Computed values

compound & space group & experimental value & theory & formation enthalpy [eV/atom] \\
\hline
MgWO4 & P2/c & formation enthalpy = -1515.9 kJ/mol (monoclinic, 298.15 K) & r²SCAN & -2.60 \\